{"formula": "tetragonal magnesium fluorozirconate", "sg": "P4/mmm", "case": "P4/mmm ordered phase, 67% dissimilar pairs", "xc": "r2SCAN+SOC", "remark": "doubtful: it includes the strain energy of another functional's geometry", "energy difference ΔE with respect to the Fm-3m ordered configuration [meV atom⁻¹]": 87.72}